Simulation summary

orthorhombic TaGa2Ag [Fmmm] by MACE-MPA-0 (machine-learned potential) (remark: doubtful: the cell and its end members may not have kept one structure) → mixing energy relative to TaGa3 and TaAg3 in the I4/mmm structure 155.4 meV per atom